Computed values

## MoNb₃CN₂ (#107), (100) facet, 6.5 Å thick film
DFT-PBEsol results
vacuum work function: 3.68 eV

## θ-tantalum nitride (#187), (112̄0) facet, 8.8 Å thick film
PW91 results
vacuum work function: 4.05 eV
observed: TaN (phase not stated): work function = 4.3 eV (film, approximate, gate metal)

## hexagonal chromium disilicide, (0001) facet, 4.2 Å thick film
DFT-PBE results
remark: doubtful
vacuum work function: 4.36 eV
observed: CrSi2 (C40, P6222): work function = 3.9 eV

## CuCoV (#44), (010) facet, 3.5 Å thick film
r2SCAN+rVV10 results
vacuum work function: 4.50 eV

## LaRhGe3 (I4mm), (100) surface, 6.7 Å film
DFT-PBE results
vacuum work function: 3.93 eV

## nickel monosilicide, thin film exposing the (100) face, ≈10-Å-thick layer
revPBE results
vacuum work function: 4.73 eV

## CrTaC₂ (#187), (112̄0) facet, 3.6 Å thick film
DFT-PBE results
remark: doubtful
vacuum work function: 4.06 eV

## anti-NiAs-type niobium nitride, (101̄0) facet, 10.3 Å thick film
DFT-PBE results
vacuum work function: 3.67 eV
observed: NbN (phase not stated): work function = 3.92 eV

## NbZr₂CN₂ (#44), (010) facet, 9.1 Å thick film
optB88-vdW results
vacuum work function: 3.08 eV

## Heusler Co₂MnSb (#225), (110) facet, 4.2 Å thick film
r2SCAN+rVV10 results
remark: doubtful
vacuum work function: 4.30 eV

## HfTiGe2Si2 (F222), (110) surface, 8.6 Å film
DFT-PBEsol results
vacuum work function: 4.07 eV

## ruthenium, thin film exposing the (0001) face, ≈11-Å-thick layer
DFT-PBE results
vacuum work function: 4.92 eV

## NbScPS₂ (#160), ultrathin sheet, thickness 1 layer
DFT-PBE results
remark: doubtful
vacuum work function: 6.40 eV

## CuGa2SiN4 (P-6m2), (11-20) surface, 8.0 Å film
DFT-PBE results
vacuum work function: 5.07 eV

## MoHfP₂ (#44), (010) facet, 6.8 Å thick film
DFT-PBEsol results
vacuum work function: 4.66 eV

## TaSiC₂ (#186), (101̄0) facet, 11.1 Å thick film
DFT-PBE results
vacuum work function: 4.02 eV

## NbKS₂ (#194), (112̄0) facet, 5.1 Å thick film
DFT-PBE results
vacuum work function: 2.83 eV

## PdAg₂O₂ (#71), (010) facet, 6.8 Å thick film
DFT-r2SCAN results
vacuum work function: 4.95 eV

## iridium, thin film exposing the (111) face, ≈11 Å thick, Ir → Rh substitution at the outermost Ir sites
DFT-PBEsol results
vacuum work function: 5.27 eV

## RuAl, (110) film, about 11 Å thick, with Ge for the outermost Al
DFT-PBE results
vacuum work function: 4.66 eV

## Ni₂Co₂Fe, thin film exposing the (100) face, thickness t ≈ 11 Å (ordered-cell indices)
DFT-r2SCAN results
vacuum work function: 4.56 eV

## ordered Ta₀.₅Nb₀.₅As₀.₅P₀.₅ (#44), (100) facet, 10.1 Å thick film
DFT-PBE results
vacuum work function: 4.79 eV

## Mo₂W (#164), (101̄0) facet, 3.8 Å thick film
DFT-r2SCAN results
vacuum work function: 4.04 eV

## Fe2SeS, sheet
DFT-r2SCAN results
vacuum work function: 4.68 eV

## Ni3Sn4 (C2/m), (001) surface, 15.3 Å film
DFT-PBE results
vacuum work function: 4.29 eV

## Fe₂YSi₂ (#139), (100) facet, 5.9 Å thick film
revPBE results
remark: doubtful
vacuum work function: 4.17 eV

## BiAlW (#107), (100) facet, 7.0 Å thick film
WC results
vacuum work function: 4.07 eV

## Pd2BiSb (P-6m2), (11-20) surface, 10.5 Å film
WC results
vacuum work function: 4.51 eV

## NbTiSiGe (#8), (010) facet, 3.6 Å thick film
revPBE results
vacuum work function: 3.85 eV

## SnNiCuAg, thin film exposing the (110) face, ≈9 Å thick, Sn → Sb substitution at the outermost Sn sites
DFT-PBEsol results
vacuum work function: 4.40 eV

## 2H-barium manganite (#194), (112̄0) facet, 8.6 Å thick film
DFT-PBEsol results
remark: not the ground state
vacuum work function: 4.22 eV

## tetragonal tungsten disilicide, (001) facet, 15.6 Å thick film
DFT-PBE results
vacuum work function: 4.50 eV
observed: WSi2 (I4/mmm): work function = 4.7 eV (300 K)